TiNb2HfC4 (space group C2/m), (001) plane strained biaxially by +2.4%, remaining dimensions unchanged; DFT-PBEsol; calculated E_g: 0.00 eV
AuSbO2 (space group R-3m); DFT (LDA); calculated E_g: 0.00 eV
GeCrTe3, two-dimensional crystal; DFT-PBE; magnetic moment: 0.60 Bohr magnetons per atom
HfPbO2S (space group P4/mmm), P = 7.5 GPa; PET-OMAD-S (machine-learned potential); mean atomic volume: 16.1 Å^3/atom
Zn2PbPSb (space group P4mm); DFT-r2SCAN; electronic density of states near the Fermi level (within about 0.2 eV): 0.330 states/eV per atom
InTa4Te4Se4 (space group F-43m); DFT-PBE; heat of formation: -0.54 eV atom⁻¹
Co2Cu2Ag (space group R3m); DFT-PBE; density: 9.100 g/cc; mean nearest-neighbour distance: 2.559 Å; cell length a: 2.618 Å; lattice parameter c: 32.55 Å; Co-site bond length averaged over the 12 nearest neighbours: 2.613 Å
SnSiO4 (space group P6_3mc); DFT-PBEsol; density: 2.603 g/cc; mean nearest-neighbour distance: 1.664 Å; cell length a: 5.754 Å; lattice parameter c: 9.379 Å; Sn-site bond length averaged over the 4 nearest neighbours: 1.906 Å
ZnMnSe2 (space group P-6m2); DFT-PBE; heat of formation: -0.44 eV atom⁻¹
NbPCl (space group P-6m2); PBE+D3(BJ); electronic density of states near the Fermi level (within about 0.4 eV): 0.645 states/eV per atom
SnZrHfS6, two-dimensional crystal, under an in-plane biaxial strain of +1.2%; DFT-r2SCAN; electron affinity: 5.97 eV
GaScO3 (space group C2/m); DFT-PBEsol (remark: doubtful); reciprocal of the direction-averaged inverse hole effective mass: 1.361 m0